Simulation summary

- amorphous In2O3, In atom (bonded to 5 O; 3.31 Å from the defect) at interstitial H (charge +1; as a hydroxyl; nearest metals In at 2.6 Å, In at 2.8 Å, In at 2.9 Å, In at 3.2 Å and In at 3.3 Å): r²SCAN (remark: not checked against measurements; a learned potential made the glass; without the cell's charged background, about 0.2 eV higher per unit of positive charge; with the core hole its sign may differ) initial-state In 1s binding energy relative to the average for indium in the defect-free film 0.10 eV, initial-state ΔBE(In 1s) vs. the same atom without the defect 0.03 eV
- InGaZnO4 quenched into the amorphous state at 270 K ps⁻¹, In atom (neighbours O at 2.08, 2.11, 2.13 and 2.48 Å; H at 1.85 Å; nearest metal Ga at 3.03 Å; 1.85 Å from the defect) at an O vacancy holding one H (charge -1; as H on metal; the missing O was bonded to 2 In and 1 Ga; nearest metals Ga at 1.6 Å, In at 2.1 Å, In at 2.7 Å, Ga at 3.5 Å and Ga at 3.6 Å): r²SCAN (remark: not checked against measurements; a learned potential made the glass; it may ionize in a larger cell; metals trap two of the electrons, and in HSE06 such forms are almost never as stable as charge +1; without the cell's charged background, about 0.2 eV higher per unit of positive charge; with the core hole its sign may differ) initial-state In 1s binding energy relative to the average for indium in the defect-free film 0.13 eV, initial-state ΔBE(In 1s) vs. the same atom without the defect 0.39 eV